r²SCAN run on CsH2PO2 [Pnma, orthorhombic], (011)-oriented surface finished: surface energy γ = 0.18 J m⁻²